First-principles data

tetragonal AlGa2P2As (I-4m2, no. 119) by DFT (LDA) => V/N 20.8 Å3/atom
monoclinic HfGe3S2Se6 (Pm, no. 6) by optB88-vdW (remark: without LO-TO splitting) => highest optical phonon frequency at Γ 308 cm-1
BeSe (P4/nmm), -0.5% uniaxial strain along [100] by HSE06+BSE => BSE refractive index at 589 nm 2.518
hexagonal InPd (P63/mmc, no. 194) by SevenNet-0 (machine-learned potential) => lowest optical phonon frequency at Γ (imaginary shown as negative) 100.7 cm-1